Computed values

Task: estimate the r2SCAN+rVV10 result for SbSeI [Pnma].
Answer: effective hole mass along the crystallographic c axis 0.93 m_e, hole effective mass along the b axis 1.4 m_e and hole effective mass along the a axis 1.5 m_e

Task: estimate the r2SCAN result for ZnIn$_{2}$TiO$_{6}$ [No. 146].
Answer: effective mass of holes in the a–b plane 1.5 m_e and effective hole mass along the crystallographic c axis 4.3 m_e

Task: estimate the r2SCAN+rVV10 result for Na$_{4}$LiBr$_{5}$ [No. 12].
Answer: hole effective mass along the b axis 2.1 m_e, hole effective mass m$_{h}$* at 9° from the (001) normal 2.4 m_e and m$_{h}$ at 9° to [100] 2.5 m_e

Task: estimate the r2SCAN+rVV10 result for Li$_{2}$HgCl$_{4}$ [No. 111].
Answer: effective mass of holes in the a–b plane 2.0 m_e and effective hole mass along the crystallographic c axis 3.0 m_e

Task: estimate the r2SCAN+rVV10 result for Ge$_{2}$SeS [No. 26].
Answer: effective hole mass along the crystallographic c axis 0.77 m_e, hole effective mass along the a axis 1.2 m_e and hole effective mass along the b axis 1.2 m_e

Q: What does r2SCAN give for BaGeO$_{3}$ (barium metagermanate) [No. 19]?
A: The hole effective mass along the a axis is 4.8 m_e, the hole effective mass along the b axis is 5.4 m_e and the effective hole mass along the crystallographic c axis is 10 m_e.

Task: estimate the r2SCAN+rVV10 result for C10H6N2O4S [P-1].
Answer: m$_{h}$ at 4° to [100] 1.5 m_e, hole effective mass at 16° from the c axis 14 m_e and m$_{h}$* (4° from b*) 35 m_e

Task: estimate the r2SCAN+rVV10 result for BaCaSiS$_{4}$ [No. 11].
Answer: hole effective mass along the b axis 0.51 m_e, m*$_{h}$ (5° off [101]) 2.9 m_e and m*$_{h}$ (10° off [10−1]) 7.7 m_e

Q: What does r2SCAN give for Na$_{3}$Ho$_{3}$SnS$_{8}$ [No. 166]?
A: The effective mass of holes in the a–b plane is 0.72 m_e and the effective hole mass along the crystallographic c axis is 6.6 m_e.

Q: What does r2SCAN+rVV10 give for Tl$_{2}$AsF$_{5}$ [No. 63]?
A: The hole effective mass along the a axis is 1.7 m_e, the effective hole mass along the crystallographic c axis is 2.2 m_e and the hole effective mass along the b axis is 6.0 m_e.

Task: estimate the r2SCAN+rVV10 result for CsZnUTe$_{3}$ [No. 63].
Answer: hole effective mass along the a axis 0.56 m_e and effective hole mass along the crystallographic c axis 8.3 m_e

Q: What does r2SCAN+rVV10 give for KNaCa$_{2}$Br$_{6}$ [No. 146]?
A: The effective mass of holes in the a–b plane is 6.1 m_e and the effective hole mass along the crystallographic c axis is 3.8 m_e.

Q: What does r2SCAN+U give for Li$_{2}$MnP$_{4}$O$_{12}$ [No. 62]?
A: The hole effective mass along the b axis is 38 m_e and the effective hole mass along the crystallographic c axis is 42 m_e.

Q: What does r2SCAN give for CaTa$_{2}$N$_{4}$ [No. 63]?
A: The effective hole mass along the crystallographic c axis is 0.51 m_e, the hole effective mass along the a axis is 0.60 m_e and the hole effective mass along the b axis is 1.1 m_e.

Q: What does r2SCAN+U give for Mn$_{2}$ZrF$_{8}$ [No. 12]?
A: The m*$_{h}$ (10° off [10−1]) is 22 m_e.

Q: What does r2SCAN+U give for CoFeF$_{5}$ [No. 71]?
A: The effective hole mass along the crystallographic c axis is 14 m_e.

Q: What does r2SCAN give for TlPrMo$_{2}$O$_{8}$ [No. 60]?
A: The hole effective mass along the a axis is 2.2 m_e and the effective hole mass along the crystallographic c axis is 4.2 m_e.

Task: estimate the r2SCAN+rVV10 result for BaLa$_{2}$Te$_{4}$ [No. 62].
Answer: hole effective mass along the a axis 0.39 m_e, hole effective mass along the b axis 1.0 m_e and effective hole mass along the crystallographic c axis 1.3 m_e

Task: estimate the r2SCAN+rVV10 result for NaIrH$_{2}$Cl$_{8}$ [No. 12].
Answer: hole effective mass along the b axis 2.5 m_e, effective hole mass along the crystallographic c axis 4.9 m_e and m$_{h}$* normal to the bc plane 24 m_e

Task: estimate the r2SCAN+rVV10 result for C$_{13}$H$_{11}$ClCuN$_{3}$ [No. 36].
Answer: effective hole mass along the crystallographic c axis 3.6 m_e and hole effective mass along the a axis 46 m_e

Task: estimate the r2SCAN result for alpha-LiAlH4 [P21/c].
Answer: hole effective mass at 12° from the c axis 0.73 m_e, hole effective mass along the b axis 1.0 m_e and hole effective mass at 12° from the a* axis 2.3 m_e

Task: estimate the r2SCAN+U result for CoF2 [P42/mnm].
Answer: effective mass of holes in the a–b plane 9.2 m_e and effective hole mass along the crystallographic c axis 7.7 m_e

Q: What does r2SCAN+rVV10 give for Cs2Y2ZrS6 [C2/m]?
A: The hole effective mass along the b axis is 0.60 m_e, the hole effective mass along the a axis is 0.61 m_e and the m$_{h}$* (⊥ ab plane) is 34 m_e.

Task: estimate the r2SCAN result for K$_{2}$LaNb$_{6}$Cl$_{18}$ [No. 148].
Answer: effective mass of holes in the a–b plane 19 m_e

Q: What does r2SCAN+rVV10 give for Bi$_{2}$Se$_{2}$ICl [No. 156]?
A: The effective mass of holes in the a–b plane is 1.2 m_e and the effective hole mass along the crystallographic c axis is 4.8 m_e.

Task: estimate the r2SCAN+rVV10 result for FrRb$_{3}$H$_{4}$ [No. 139].
Answer: effective mass of holes in the a–b plane 0.72 m_e and effective hole mass along the crystallographic c axis 1.3 m_e

Q: What does r2SCAN give for LiInGe$_{2}$O$_{6}$ [No. 15]?
A: The [10−1] hole mass is 1.4 m_e, the hole effective mass along the b axis is 4.2 m_e and the hole effective mass m$_{h}$* at 23° from the (001) normal is 8.4 m_e.

Q: What does r2SCAN give for Li$_{4}$TiO$_{4}$ (lithium orthotitanate) [No. 63]?
A: The effective hole mass along the crystallographic c axis is 2.2 m_e, the hole effective mass along the a axis is 6.0 m_e and the hole effective mass along the b axis is 11 m_e.

Q: What does r2SCAN+rVV10 give for PbEuI$_{4}$ [No. 12]?
A: The hole effective mass along the b axis is 10 m_e.

Q: What does r2SCAN+rVV10 give for K$_{2}$NiTe$_{2}$ [No. 71]?
A: The hole effective mass along the a axis is 1.5 m_e, the hole effective mass along the b axis is 2.7 m_e and the effective hole mass along the crystallographic c axis is 7.0 m_e.

Task: estimate the r2SCAN+rVV10 result for KHg(CN)2I [Cmcm].
Answer: hole effective mass along the a axis 0.54 m_e, effective hole mass along the crystallographic c axis 0.75 m_e and hole effective mass along the b axis 40 m_e

Task: estimate the r2SCAN+rVV10 result for BaMg$_{5}$Sb$_{4}$ [No. 164].
Answer: effective mass of holes in the a–b plane 0.84 m_e and effective hole mass along the crystallographic c axis 0.15 m_e